Computed values

According to GGA-PBE, MnVAs₂ (P3̄m1, no. 164) (lattice fixed to that of MnVSb₂) has a mean nearest-neighbour distance of 2.726 Å and an average distance from the As site to its 6 nearest neighbors of 2.730 Å.
According to GGA-PBEsol, Co3IrSi8 (Cmmm) has a density of electronic states g(E) within roughly 0.4 eV on either side of the Fermi level of 0.333 states/eV per atom.